DFT results

| Compound | Symmetry | Case | Method | Remark | Result |
|---|---|---|---|---|---|
| Mg2Y2Cu | Ibam | (110) surface, 11.5 Å film | r²SCAN+D3(BJ)+SOC | - | density of states within about 0.2 eV of the Fermi level 1.009 states/eV per atom |
| Sc5Ru4Pt | P4/mmm | (101) surface, 9.4 Å film | PET-OMat-S (machine-learned potential) | - | surface energy 1.98 J/m² |
| tetragonal LaOsGe₃(100) | I4mm, no. 107 | film 4.4 angstroms in thickness | DFT-r2SCAN | - | mean distance to the nearest neighbour 2.583 Å; distance between the film's outermost nuclei 2.592 Å; shortest distance between two atoms 2.434 Å |
| tetragonal Fe₃Co₄ | I4/mmm, no. 139 | - | PBEsol+DMFT | - | largest lasting moment of a d shell in the paramagnet 2.381 μB; largest instantaneous moment of a d shell 2.658 μB |
| trigonal CaZnIn | P31m, no. 157 | - | DFT-HSE06 | - | density of states within about 0.4 eV of the Fermi level 0.464 states/eV per atom |
| Ba3HfSn2O9 | P-3m1 | In substituting for Sn, 1 in 6 | DFT-r2SCAN | doubtful | net spin moment of the cell 1 μB |
| WAlO4 | P21/c | (010) surface, 9.0 Å film | HISS | doubtful: it includes the strain energy of another functional's geometry | surface energy 1.02 J/m² |
| tetragonal ordered Nb₂Co₂GaSb₀.₅As₀.₅ | I4̄, no. 82 | - | MACE-MPA-0 (machine-learned potential) | - | volume 16.3 Å³ per atom |